DFT results

Compound	Space group	Case	Method	E_surf [J m-2]
NiCuAl3	P3m1, trigonal	(11-20) surface plane, thickness t = 6.2 Å	PBE	1.36